Crystal	Case	Functional	Remark	Zn 2p3/2 XPS shift due to final-state effects, measured from the substrate's own peak [eV]
hydroxylated wurtzite ZnO(0001), with 5.6 bridging OH per nm²	surface Zn atom (bonded to 3 O; 1.5 Å below the adsorbate-free surface's top heavy atom) beside reacted AlMe3 (split into C2H6Al (on O) and CH3 (on Zn)), coverage 0.92 per nm²	r²SCAN ΔSCF on r²SCAN+rVV10 geometries	its lab check passed, but had no case like this; the slab has an unscreened polarization field; other products may be lower	0.05